[HSE06 on r²SCAN geometries] a-InGaZnO4 (low density, 4.75 g/cc), Zn atom (bonded to 4 O; 3.84 Å from the defect) at interstitial H (charge -1; as a hydroxyl; nearest metals Ga at 2.6 Å, In at 2.9 Å, In at 3.0 Å, Ga at 3.8 Å and Zn at 3.8 Å) (remark: such values missed their lab check; a learned potential made the glass; metals trap two of the electrons, and in HSE06 such forms are almost never as stable as charge +1; the sign means little, as η is near 1): ⁶⁷Zn NMR quadrupolar coupling parameter C_Q = -20.0 MHz